Simulation summary

a Mo1 Nb6 O20 Ti1(100) slab in #6 was studied in band alignment in G0W0 (on r²SCAN's bands) (remark: from the mean of two faces 0.6 eV apart), where its ionization energy (G0W0) equals 8.21 eV and its E_vac − E_CBM (G0W0, most stable face) equals 4.83 eV.
Within band alignment in G0W0 (on r²SCAN's bands), a double perovskite Ba2YBiO6(100) slab (against: water) (remark: from the mean of two faces 0.6 eV apart; the crystal distorts in a learned potential) is found to have an ionization energy (G0W0) of 6.12 eV, an EA (G0W0) of 1.69 eV, a G0W0 driving force for photocatalytic hydrogen evolution at pH 7 of 2.33 eV, a G0W0 driving force for oxygen evolution at pH 7 of 0.86 eV and a G₀W₀ minimum band-edge margin for overall water splitting at neutral pH on the lowest-energy surface of 0.86 eV.